DFT results

Formula  Case  Functional  Remark  Mean reaction energy per molecule [eV]
non-crystalline SiO2 with 4.1 surface OH groups per square nanometer  full inhibitor layer of isopropanol (bound by iPrOH → C3H7O* + H*, opening a bond of the surface), 1.4 molecules per nm² in a 1.45 nm² surface cell  ωB97M-V//r²SCAN+rVV10  r2SCAN+rVV10 missed its lab check on layers' densities and losses; one more molecule would fit; one patch of a glass that a learned potential made; sensitive to the site; the slab has a lower form; this layer may not form  -1.30